HSE06 predicts that orthorhombic Ba1 Cs1 P1 S4 (Pnma) has a calculated energy gap of 3.39 eV.
HSE06 predicts that monoclinic F6 Na2 Zr1 (P21/c) has a calculated energy gap of 8.79 eV.
r2SCAN predicts that rhombohedral Hf2 Rh4 Sc1 Zn1 (R-3m) has a calculated energy gap of 0.00 eV.
HSE06 gives monoclinic Cr2 Mn1 Te6 Tl2 (C2/m) a calculated energy gap of 0.00 eV.
r²SCAN+U predicts that rhombohedral Fe1 Li2 O6 Os1 (R3) has a calculated energy gap of 0.00 eV.
HSE06 gives triclinic C18H16MnN5O4 (P-1) a calculated energy gap of 3.05 eV.
r²SCAN+rVV10 gives triclinic Li2SnSe3·7H2O (P-1) a calculated energy gap of 2.37 eV.
HSE06 gives monoclinic Ca1 Co1 F5 (Cm) a calculated energy gap of 4.33 eV.
r2SCAN gives HfCoCuIn (F-43m) a calculated energy gap of 0.00 eV.
r2SCAN predicts that orthorhombic Ca2 Ni2 Sn1 (Cmmm) has a calculated energy gap of 0.00 eV.
r²SCAN+rVV10 gives orthorhombic Ba1 Er2 Se4 (Pnma) (remark: 4f levels left out) a calculated energy gap of 1.67 eV.
HSE06 gives K4Be3O5 (C2/c) a calculated energy gap of 4.86 eV.
HSE06 gives Ca2HfZrN4 (P2/m) a calculated energy gap of 1.41 eV.
HSE06 gives triclinic CuMoC2O4NH5 (P-1) a calculated energy gap of 3.64 eV.
GW (G0W0 from r²SCAN) predicts that Li8TaNb7O24 (R3) has a calculated energy gap of 5.40 eV.
HSE06 predicts that triclinic C16H20F12O4 (P-1) has a calculated energy gap of 8.09 eV.
HSE06 predicts that LaMg2SnN (P4/mmm) has a calculated energy gap of 0.00 eV.
HSE06 predicts that orthorhombic Cs1 H5 N2 O6 S2 (P212121) has a calculated energy gap of 7.09 eV.
r²SCAN+rVV10 gives RbNaAsH (P3m1) a calculated energy gap of 1.19 eV.
r2SCAN gives monoclinic Mo4 Nb5 Ti2 (C2/m) a calculated energy gap of 0.00 eV.
r2SCAN gives rhombohedral F6 Fr1 Pa1 (R-3) a calculated energy gap of 4.82 eV.
HSE06 gives rhombohedral Cs2 In1 O12 Pu3 (R-3m) a calculated energy gap of 2.07 eV.
r2SCAN predicts that tetragonal La2 Nb1 O5 (I4/m) has a calculated energy gap of 2.00 eV.
HSE06 gives monoclinic O14 Rh1 Si2 Sr8 (C2) a calculated energy gap of 2.04 eV.
HSE06 predicts that YCoB5O10 (P21/c) has a calculated energy gap of 5.05 eV.
HSE06 gives triclinic Mn1 Rh1 Se4 V1 (P1) a calculated energy gap of 0.95 eV.
HSE06 gives monoclinic Cr2 Na3 Te6 V1 (C2/m) a calculated energy gap of 0.40 eV.
r2SCAN predicts that orthorhombic P1 S2 Sc4 (Cmcm) has a calculated energy gap of 0.00 eV.
r2SCAN predicts that orthorhombic Ba1 Ga1 Nd1 O4 (P212121) (remark: 4f levels left out) has a calculated energy gap of 4.52 eV.
GW (G0W0 from r²SCAN) predicts that monoclinic Sb1 Se2 (C2/m) has a calculated energy gap of 1.36 eV.
HSE06 predicts that orthorhombic ordered TiI0.5BrCl0.5 (Pmn21) has a calculated energy gap of 2.56 eV.
GW (G0W0 from r²SCAN) gives orthorhombic Ba1 P10 (Cmc21) a calculated energy gap of 2.05 eV.